gas-phase reaction SrEt2 → SrEt + Et | PBE0-D3(BJ) | interatomic distance from strontium to the carbon atom of the leaving ligand in the reactant 2.483 Å | total Wiberg-Mayer bond order to the leaving ligand 0.42 | relaxed force constant of the dissociating bond 106 N/m | Bader charge of the leaving ligand in the reactant -0.74 e | electronic dissociation energy to unrelaxed fragments 203 kJ/mol